| Crystal | System | Functional | ¹³C Fermi contact term a [MHz] | Dipolar ¹³C hyperfine coupling constant T (A∥ = a_iso + 2T) [MHz] | ∫(ρ↑ − ρ↓) dV over the atom's Voronoi cell [electrons] |
|---|---|---|---|---|---|
| 4H-SiC | Mg-for-Si substitution (MgSi), 4H polytype, charge 0, spin 1, on the quasi-cubic site of Si, about Cs symmetry, nucleus: C with 3 Si at 1.84 to 1.85 Å and 1 Mg at 2.11 Å, 3.47 Å from the atom with the most spin, mean of 2 alike | PBEsol on HSE06 geometries | 9.56 | 13.1 | 0.295 |